Calculated properties

DFT (PBEsol) predicts that NiCu2Zn (No. 123) (uniaxially strained by -3% along [001]) has a density of states within about 0.2 eV of the Fermi energy of 0.280 states/eV per atom, an average band velocity magnitude at EF of 6.550 10⁵ m/s, an energy difference ΔE with respect to the unstrained lattice of 3.919 meV/atom and a uniaxial tensile stress (negative in compression) of -3.432 GPa.
DFT (r2SCAN) predicts that Ni3Cu5 (P2/m) (remark: doubtful) has a density of states within about 0.2 eV of the Fermi energy of 0.797 states/eV per atom.
DFT-LDA predicts that Ge has a density of states within about 0.2 eV of the Fermi energy of 0.016 states/eV per atom, a polycrystalline shear modulus in the Voigt-Reuss-Hill approximation of 50.25 GPa, a Hill-averaged Young's modulus of 122.7 GPa, a C11 of 122.4 GPa, a C12 of 48.45 GPa and a C44 of 61.71 GPa. Measurements on it find a shear modulus of 54.6 GPa, a Young's modulus of 138 GPa, a C11 of 124 GPa (diamond, 298 K, ultrasound), a C12 of 48.23 GPa (single crystal, 298 K) and a C44 of 67.1 GPa (diamond structure).
DFT (r2SCAN) predicts that Sn2Si5Ge (P3m1) (+1% uniaxial strain along [11-20], other dimensions held) has a density of states within about 0.2 eV of the Fermi energy of 0.037 states/eV per atom, an energy difference ΔE with respect to the unstrained lattice of 0.976 meV/atom and a uniaxial tensile stress (negative in compression) of 1.383 GPa.